DFT results

Compound & Case & Theory & Remark & ¹⁷O quadrupolar coupling constant C_Q [MHz] \\
\hline
low-density amorphous structure of InGaZnO4 at 5.24 grams per cubic centimetre & O atom (bonded to 2 In and 1 Zn; 3.71 Å from the defect) at an O vacancy (charge 0; the missing O was bonded to 1 Ga and 2 Zn; nearest metals Ga at 1.4 Å, Zn at 1.6 Å, Zn at 2.4 Å, Zn at 3.2 Å and In at 3.5 Å) & HSE06 on r2SCAN geometries & such values missed their lab check; a learned potential made the glass & 5.13 \\